## AlTiO3 (space group Pnma, orthorhombic), uniaxially strained by +1.5% along [010]
DFT-PBEsol results
density of states within about 0.4 eV of the Fermi energy: 0.426 states/eV per atom
DOS spin polarization near E_F: 97.31 %
maximum local spin moment: 0.903 Bohr magnetons
elastic strain energy: 0.871 meV atom⁻¹
uniaxial tensile stress (negative in compression): 2.301 GPa